r2SCAN+rVV10//rev-vdW-DF2 run on adlayer of N atoms on Mo/Si-terminated t-MoSi2(110), simulation cell of 1.25 nm² in the surface plane (remark: not checked against measurements; the surface itself rearranges; at best metastable in rev-vdW-DF2; lies above a mixture of thinner and denser layers in rev-vdW-DF2; may be far too high, as forms that rebuild the surface were set aside) finished: mean formation energy per adsorbate (11.2 per nm², against N2(g)) = -0.56 eV
r2SCAN+rVV10//rev-vdW-DF2 run on an adlayer of Cp on Rh(211), 1.07 nm² cell (remark: not checked against measurements; the slab's lower magnetic state isn't used) finished: mean formation energy per adsorbate (0.9 per nm², against CH4(g) and H2(g)) = 3.93 eV, mean formation energy per adsorbate (1.9 per nm², against CH4(g) and H2(g)) = 3.98 eV, mean formation energy per adsorbate (2.8 per nm², against CH4(g) and H2(g)) = 4.23 eV, mean formation energy per adsorbate (3.7 per nm², against CH4(g) and H2(g)) = 4.69 eV